Simulation summary

Q: What does r2SCAN on r2SCAN+rVV10 geometries give for a freestanding HfO2 membrane with (101) faces and 6 cation layers, derived from the tetragonal P42/nmc polymorph (hkl for a 3.6 × 3.6 × 5.2 Å cell, adsorbate-free, 2 Hf → Sc substitution + 1 O vacancy per 45 Å² cell, Sc in cation layer 2 (surface = 1)) (remark: not checked against measurements; the doped film is only metastable)?
A: The solution energy (taking up bixbyite Sc2O3 and giving off monoclinic HfO2) is -0.186 eV per Sc and the change in the vacuum level difference across the slab relative to the undoped slab (surface closer to the dopants minus surface farther away) is -0.92 eV.